Mg₂PtPd₃ [Cmmm, no. 65], +2.25% biaxial strain in the (001) plane | HSE | calculated electronic band gap 0.0 eV
NaHg2InS4 [Cm] | r²SCAN | calculated electronic band gap 0.8 eV